{"compound": "Cs2RbKCd4Sb4", "space_group": "C2/m, monoclinic", "method": "HSE06 hybrid DFT", "remark": "doubtful: it includes the strain energy of another functional's geometry", "ΔH_mix relative to CsKCd2Sb2 (P-3m1) and CsRbCd2Sb2 (P-3m1) [meV per atom]": 1.394}